Calculated properties

Q: What does HSE06 give for the Sr-Ag-Al compound Sr₂Ag₂Al [Immm]?
A: The formation energy from the elements is -0.3 eV atom⁻¹.

Q: What does r2SCAN give for LaScP (lanthanum scandium phosphide) [I4/mmm]?
A: The formation energy from the elements is -1.2 eV atom⁻¹.

Task: estimate the BLYP result for the Sc-Cu-In compound Sc₂CuIn [P4/mmm].
Answer: formation energy from the elements -0.3 eV atom⁻¹

Q: What does LAK give for SnCs₂Cl₄IBr [I4mm]?
A: The formation energy from the elements is -1.7 eV atom⁻¹.

Q: What does PBEsol give for PbCdSSe [P6̄m2]?
A: The formation energy from the elements is -0.5 eV atom⁻¹.

Q: What does LAK give for BaPbTi₂O₆ (barium lead titanium oxide) [Pmm2] (remark: doubtful: it includes the strain energy of another functional's geometry)?
A: The formation energy from the elements is -3.0 eV atom⁻¹.

Q: What does HSE06 give for Ti2MnVPt4 [Cmmm]?
A: The formation energy from the elements is -0.9 eV atom⁻¹.

Q: What does r2SCAN give for SrPdCl₄ (strontium palladium chloride) [I4/mcm]?
A: The formation energy from the elements is -1.7 eV atom⁻¹.

Task: estimate the PBEsol result for In2NP [R3m].
Answer: formation energy from the elements 0.1 eV atom⁻¹

Task: estimate the PET-OMat-S (machine-learned potential) result for Al₂Ga₂P₃N [R3m].
Answer: formation energy from the elements -0.4 eV atom⁻¹

Task: estimate the r2SCAN result for Ge₂Si₃C₂ [R3m].
Answer: formation energy from the elements 0.4 eV atom⁻¹

Q: What does PBEsol give for ZrSnO4 [I-4m2]?
A: The formation energy from the elements is -2.6 eV atom⁻¹.

Q: What does r2SCAN give for MgSn2S2Se [Immm]?
A: The formation energy from the elements is -0.7 eV atom⁻¹.

Task: estimate the vdW-DF3-opt1 result for YTaSb [P4/nmm].
Answer: formation energy from the elements -0.6 eV atom⁻¹

Q: What does PBEsol give for B₆NP₅ [Pmm2]?
A: The formation energy from the elements is -0.4 eV atom⁻¹.

Task: estimate the PBEsol result for ordered Sn₀.₅Ge₀.₅ [Cm].
Answer: formation energy from the elements 0.2 eV atom⁻¹